Computed values

When monoclinic In2O3 [C2/m] (uniaxial strain ε = -3% along [100]) is calculated with HSE06 hybrid DFT, the frequency of the lowest Γ-point optical mode (negative values denote imaginary frequencies) is 55.83 cm⁻¹. When rhombohedral In2Sc3Y2N7 [R3m] ((0001) biaxial strain, ε = -4.5%) is calculated with HSE06 hybrid DFT, the frequency of the lowest Γ-point optical mode (negative values denote imaginary frequencies) is 68.96 cm⁻¹.